[GGA-PBEsol] hexagonal-diamond germanium (P6_3/mmc, hexagonal): density of states within about 0.4 eV of the Fermi level = 0.070 states/eV per atom
[GGA-PBEsol] strontium palladium antimonide (SrPd2Sb) (Pnma, orthorhombic), (100)-oriented surface, 7.8 Å thick layer: surface energy = 1.07 J/m²
[HSE] lanthanum manganese iridium phosphide (La2MnIr3P4) (P-4m2, tetragonal), Mo-on-Mn substitution (Mo_Mn), 1 in every 4 substituted: density of states within about 0.4 eV of the Fermi level = 0.299 states/eV per atom, spin polarisation near the Fermi level = 7.84 %, net spin moment of the cell = 12.54 μB, largest spin moment on one atom = 4.156 μB
[r²SCAN] TaPd6Cu5 intermetallic (Cmmm, orthorhombic): volume = 13.7 Å³ per atom
[r²SCAN] barium uranium copper oxide (Ba2UCuO6) (I4/m, tetragonal), (100)-oriented surface, 5.7 Å thick layer: ionization potential = 4.53 eV
[PET-MAD-S 1.6 (machine-learned potential)] Mg3Y4Ru2 intermetallic (P2/m, monoclinic), neutral Mg antisite on the Ru site (Mg_Ru), 36-atom supercell, referenced to the pure elements: formation energy = 0.95 eV
[HSE] Mg3Zn3B2N6 (I4mm): calculated band gap = 0.94 eV
[r²SCAN] molybdenum nitride (Mo3N2) (R-3m, rhombohedral), (10-11)-oriented surface, 7.3 Å thick layer: surface energy = 2.68 J/m²
[HSE] iridium palladium silicide (IrPdSi2) (P2_1/m, monoclinic), (010)-oriented surface, 7.0 Å thick layer (remark: doubtful: it includes the strain energy of another functional's geometry): surface energy = 2.04 J/m²
[HSE] tetragonal strontium titanate (I4/mcm, tetragonal), Mo-on-Ti substitution (Mo_Ti), 1 in every 8 substituted: substitution energy = 4.37 eV
[r²SCAN] scandium chromium telluride (Sc6CrTe2) (P-62m, hexagonal), I-on-Te substitution (I_Te), 1 in every 6 substituted: lattice constant a = 7.680 Å, lattice constant c = 3.921 Å, mean distance from the doped site to its 9 nearest neighbours = 3.108 Å, change in volume per atom = 0.199 %
[r²SCAN] niobium monosulfide (P-6m2, hexagonal): lattice constant a = 3.300 Å, lattice constant c = 3.314 Å [experiment: a = 3.32, c = 3.23 Å (WC type, S-poor, in equilibrium with Nb, X-ray powder diffraction)]
[r²SCAN] Ti2Al intermetallic (P6_3/mmc, hexagonal), (10-10)-oriented surface, 11.7 Å thick layer: surface energy = 2.40 J/m²
[r²SCAN] ZrMo3C2N2 (C2/m, monoclinic): density of states within about 0.2 eV of the Fermi level = 0.229 states/eV per atom
[vdW-DF-cx] Sr2InSn intermetallic (Fm-3m, cubic), (110)-oriented surface, 11.3 Å thick layer (remark: doubtful: it includes the strain energy of another functional's geometry): surface energy = 0.65 J/m²
[BLYP] WFe2Al (P4/mmm), (110) surface, 12.1 Å film: density of states within about 0.2 eV of the Fermi level = 1.009 states/eV per atom
[GGA-PBEsol] Cs3Cl2Br (P-3m1), (10-10) surface, 12.8 Å film: electron affinity = 1.67 eV
[PET-MAD-S 1.6 (machine-learned potential)] rubidium beryllium phosphide (Rb4BeP2) (R-3m, rhombohedral): lowest optical phonon at the zone centre (negative if imaginary) = 42.32 cm⁻¹
[r²SCAN] tungsten diphosphide (Cmc2_1, orthorhombic), Mg-on-W substitution (Mg_W), 1 in every 12 substituted: substitution energy = 1.59 eV
[r²SCAN] zirconium tantalum silicide (ZrTaSi) (I4/mmm, tetragonal), (001)-oriented surface, 21.9 Å thick layer: density of states within about 0.2 eV of the Fermi level = 0.554 states/eV per atom
[GGA-PBEsol] CoCuAl intermetallic (P2_1/m, monoclinic), neutral Co vacancy (V_Co), 24-atom supercell, referenced to the pure elements: formation energy = 0.90 eV
[r²SCAN] CoAl3 intermetallic (Cmcm, orthorhombic): density of states within about 0.4 eV of the Fermi level = 0.284 states/eV per atom
[GGA-PBEsol] hafnium zirconium vanadium nitride (HfZrVN3) (Imm2, orthorhombic), (010)-oriented surface, 8.9 Å thick layer: net magnetic moment = 0.00 μB per atom
[TASK] barium gallium selenide (Ba2GaSe) (Cmcm, orthorhombic), (001)-oriented surface, 9.1 Å thick layer: work function = 1.32 eV
[GGA-PBEsol] strontium indium aluminum germanide (SrInAlGe2) (P3m1, trigonal) (remark: without LO-TO splitting): highest zone-center phonon frequency = 262 cm⁻¹
[HSE] MgZnCo4S8 (F-43m), neutral S vacancy (next to 3 Co and 1 Mg), 28-atom cell, from the pure elements (remark: doubtful: it includes the strain energy of another functional's geometry): formation energy = 2.85 eV
[r²SCAN] indium gallium aluminum antimonide (In3Ga3Al2Sb8) (Cm, monoclinic), neutral interstitial F (F_i), periodic cell with 48 atoms: largest shift of a host atom = 0.304 Å
[M05-2X] magnesium cadmium mercury telluride (Mg2Cd3HgTe6) (P-4m2, tetragonal), neutral Mg self-interstitial (Mg_i), periodic cell with 24 atoms: calculated widest gap near the Fermi level = 2.201 eV, calculated gap between filled and empty levels = 2.201 eV
[vdW-DF-cx] NbMoSe3Te (Pmn2_1, orthorhombic), 2D sheet, 3-layer: density of states within about 0.2 eV of the Fermi level = 0.807 states/eV per atom
[HSE] Sr2AgGa (P4/mmm), (110) surface, 13.5 Å film (remark: doubtful): density of states within about 0.2 eV of the Fermi level = 0.591 states/eV per atom
[rVV10] GeBi2Te4 (R-3m), P substituting for Te (3-fold site), 1 in 16: substitution energy = 1.09 eV
[SevenNet-l3i5 (machine-learned potential)] Hf6Zr2CN7 (Pmmm, orthorhombic), P-on-N substitution (P_N) (site 5 of 5), 1 in every 14 substituted: substitution energy = 2.40 eV